First-principles data

formula, symmetry, case, theory, remark, result, measured
Fe3Pd3Pt2Ni2, Pm, +1.8% shear strain between [100] and [010], DFT-PBEsol, -, density of states within about 0.2 eV of the Fermi level 0.958 states/eV per atom; spin polarisation near the Fermi level -55.77 %; largest spin moment on one atom 2.954 μB; energy relative to the unstrained cell 1.016 meV/atom; shear stress 1.408 GPa, -
chalcopyrite ZnGeAs2, I-42d, at 1 GPa, hybrid DFT (HSE06), -, calculated band gap 1.12 eV, "ZnGeAs2 (chalcopyrite, I-42d) at ambient pressure: band gap 1.15 eV (at Γ)"
Cr2N, I4_1/amd, -, DFT-PBEsol, -, formation energy -0.45 eV per atom, Cr2N (P-31m): formation enthalpy -26.5 kcal/mol (298 K)
monoclinic HfO2, P2_1/c, -, DFT (r2SCAN), -, energy relative to the fluorite structure -83.71 meV/atom, -
BaMgAu2Zn, F222, I-4m2 order, DFT-PBEsol, -, density of states within about 0.4 eV of the Fermi level 0.468 states/eV per atom, -
Pt4CoAl5, P4/mmm, +1.5% shear strain between [001] and [100], DFT (r2SCAN), -, density of states within about 0.2 eV of the Fermi level 0.310 states/eV per atom; spin polarisation near the Fermi level 5.34 %; largest spin moment on one atom 1.049 μB, -
Fe3Al2Sn, P-3m1, -, HSE12s, -, calculated band gap 0.00 eV, -
Ta2Mo5, C2/m, -, DFT (r2SCAN), -, density of states within about 0.2 eV of the Fermi level 0.465 states/eV per atom, -
Hf2S3Te, C2/m, -, DFT (LDA), -, density of states within about 0.4 eV of the Fermi level 0.158 states/eV per atom, -
Mn2N, Pbcn, spins ferromagnetic, DFT (r2SCAN), -, net magnetic moment 1.69 μB per atom, -
BaPbSn2O6, Amm2, -1% biaxial strain in the (001) plane, DFT (r2SCAN), doubtful, hole mass (harmonic mean over directions) 1.277 m_e, -
CsKNa2Mg4Bi4, I4mm, -, hybrid DFT (HSE06), -, formation energy -0.52 eV per atom, -
Pb2SeS, P4/mmm, +4.5% shear strain between [001] and [110], hybrid DFT (HSE06), -, mean distance to the nearest neighbour 3.037 Å; shortest distance from Pb to its first shell of neighbours 3.037 Å; longest distance from Pb to its first shell of neighbours 3.039 Å, -
SrAu2Zn2, P4/nmm, -, DFT-PBEsol, -, bulk modulus 75 GPa, -
InAlSb2, P6_3mc, on the lattice of GaAlSb2, rev-vdW-DF2, -, density of states within about 0.2 eV of the Fermi level 0.386 states/eV per atom, -
Ni5GaP, P4/mmm, +0.8% biaxial strain in the (100) plane, HSE12, -, volume 11.2 Å³ per atom, -
MnPtTe, R3m, -, OFR2, -, net magnetic moment 0.00 μB per atom, -
RaPtCl6, R-3m, -0.75% biaxial strain in the (0001) plane, hybrid DFT (HSE06), -, volume 27.3 Å³ per atom, -
Na2YScTe4, P2/m, -, PET-OMat-S (machine-learned potential), -, formation energy -1.26 eV per atom, -
Ir3Ni2, I4/mmm, on the lattice of Ir3Rh2, MS-B86bl, -, density of states within about 0.2 eV of the Fermi level 1.397 states/eV per atom, -
Ti2SiMoC4, P3m1, -, PBEsol+DMFT, -, largest lasting moment of a d shell in the paramagnet 0.203 μB; largest instantaneous moment of a d shell 1.722 μB; mass enhancement of the quasiparticles 1.167, -
Ca2LaPt2PdSn3, Amm2, -, PET-OMat-S (machine-learned potential), -, lowest optical phonon at the zone centre (negative if imaginary) 66.47 cm⁻¹, -
LaZnSi2, P2_1/m, -0.75% uniaxial strain along [100], PET-OMat-S (machine-learned potential), -, volume 20.0 Å³ per atom, -
C4S6, P21/c, -1% biaxial strain in the (010) plane, rVV10, -, "hole mass (harmonic mean over directions) 1.730 m_e; energy relative to the unstrained cell 0.146 meV/atom; mean in-plane stress, positive in tension -0.121 GPa", -
Y3AlO6, R3, at 9 GPa, DFT-PBEsol, -, volume 11.8 Å³ per atom, -
HgPb3Se2Te2, Cmmm, +2.4% biaxial strain in the (010) plane, GFN1-xTB (tight binding), -, "energy relative to the unstrained cell 22.95 meV/atom; mean in-plane stress, positive in tension 5.247 GPa", -
Ti3VFe4, P4/mmm, -, DFT-PBEsol, -, formation energy -0.39 eV per atom, -
Y3TaO7, Cmcm, -1% biaxial strain in the (010) plane, DFT (r2SCAN), doubtful, mean electron effective mass 1.02 electron masses, -
NbTa2Ge2Si4, Fmm2, -, DFT-PBEsol, without LO-TO splitting, highest zone-center phonon frequency 336 cm⁻¹, -
CoNiAl2, Pmma, -, DFT (r2SCAN), -, density of states within about 0.2 eV of the Fermi level 0.533 states/eV per atom, -
C4H6S4, P21/c, -, rVV10, -, bulk modulus 14 GPa, -
Re, P6_3/mmc, -, HSEsol, -, calculated band gap 0.00 eV, "Re (phase not stated): band gap 0 eV (a metal, no gap)"